Computed values

crystal & space group & functional & direct absorption edge (α = 1 μm⁻¹) [eV] & calculated absorption onset relative to the band gap [eV] & direct absorption edge (α = 10 μm⁻¹) [eV] & direct contribution to the absorption coefficient at 589 nm [per μm] & theoretical maximum power conversion efficiency of a 0.5 μm thick solar cell from direct absorption [%] \\
\hline
K$_{3}$PO$_{3}$S & R3c & r2SCAN shifted to the HSE06 gap & 5.33 & 0.24 & 6.39 & 0.00 & 0.0 \\
YTl$_{5}$F$_{8}$ & I$\bar{4}$ & r2SCAN shifted to the HSE06 gap & 3.98 & 0.01 & 4.43 & 0.00 & 0.0 \\